Simulation summary

compound & space group & system & functional & remark & result \\
\hline
CrCo & No. 51 & - & GGA-PBEsol & - & formation energy from the elements 0.00 eV per atom \\
scheelite-type LuVO$_{4}$ & No. 88 & Ti incorporated on the Lu sublattice ($\mathrm{Ti_{Lu}}$), 1 in every 4 substituted & GGA-PBEsol & - & substitutional energy 3.00 eV \\
(11-20) Al$_{2}$BP$_{2}$As surface & No. 156 & 7.4 Å slab & HSE06 hybrid DFT & - & electron affinity (EA) 4.20 eV \\
ordered Mg$_{1.5}$Zn$_{1.5}$Se$_{2}$O & No. 155 & - & r2SCAN meta-GGA & - & volume per atom 19.5 A^3/atom \\
Bi$_{2}$InSbTe$_{6}$ & No. 44 & - & r2SCAN meta-GGA & - & density of electronic states g(E) within roughly 0.2 eV on either side of the Fermi level 0.528 states/eV per atom \\
PtCu3 & Pm-3m & Sb substituting for Cu, 1 in 24 & r2SCAN meta-GGA & - & substitutional energy -0.25 eV \\
Cr$_{3}$W$_{3}$B$_{8}$ & No. 2 & - & MACE-MPA-0 (machine-learned potential) & - & polycrystalline shear modulus in the Voigt-Reuss-Hill approximation 178.5 GPa; Young's modulus E in the Hill approximation 444.1 GPa; highest phonon frequency at q = 0 for the cell used in the calculation 826.9 1/cm; mixing enthalpy with respect to Immm Cr$_{3}$B$_{4}$ and Immm W$_{3}$B$_{4}$ 26.21 meV atom⁻¹; Hill-averaged Poisson ratio 0.244; v$_{L}$ (polycrystal) 7.068 km/s \\
ZrSSe & No. 6 & Ta incorporated on the Zr sublattice (TaZr) (next to 4 S and 2 Se), 1 in every 8 substituted & r2SCAN+D3(BJ)-ATM & - & substitutional energy 2.29 eV \\
(100) Mg$_{2}$LaZn$_{2}$ surface & No. 139 & 6.5 Å slab & r2SCAN meta-GGA & - & density of electronic states g(E) within roughly 0.2 eV on either side of the Fermi level 0.761 states/eV per atom \\
TiSnS$_{4}$ & No. 156 & neutral Sn vacancy (VSn) (site 2 of 2), 36-atom host supercell & PBEsol+SOC & doubtful: the moment doesn't fit the electron count, so bands are partly filled on this k-mesh & total spin moment per cell 0.749 μB; largest single-site spin moment (m$_{max}$) 0.062 μB; largest single-atom μ$_{orb}$ (magnitude) 0.000 μB \\
(110) ScTe surface & No. 129 & 8.4 Å slab & r2SCAN+SOC & - & density of electronic states g(E) within roughly 0.2 eV on either side of the Fermi level 0.491 states/eV per atom \\
(110) ordered Mg$_{0.5}$Zn$_{0.5}$La surface & No. 225 & 8.0 Å slab & PET-MAD-S 1.6 (machine-learned potential) & - & γ$_{surf}$ 0.77 J/m² \\